Q: What does r²SCAN+rVV10 give for NiO(100) with a NdS(100) overlayer (remark: this method failed a lab check: work of separation)?
A: The interface separation energy is 1.45 J/m².

Task: estimate the r²SCAN+rVV10 with HSE06 band edges result for Ni3N(10-11)/cubic GeTe(110) (remark: this method failed a lab check: a barrier's change between two metals on one substrate).
Answer: Schottky barrier Φn 0.38 eV and Schottky barrier Φp -0.10 eV

Task: estimate the r²SCAN+rVV10 result for Ta-terminated TaN(10−11) (tungsten carbide structure) with a Ru(0001) overlayer.
Answer: work of interfacial separation per unit area 4.99 J/m², work of adhesion (capped at twice the metal surface energy) 4.99 J/m², Young–Dupré contact angle 57 ° and equilibrium interface separation deq 2.26 angstrom

Q: What does r²SCAN+rVV10 with HSE06 band edges give for WS2(0001)/t-HfO2(101)?
A: The Ev(film) - Ev(substrate) is 2.89 eV and the Ec(film) - Ec(substrate) is -1.91 eV.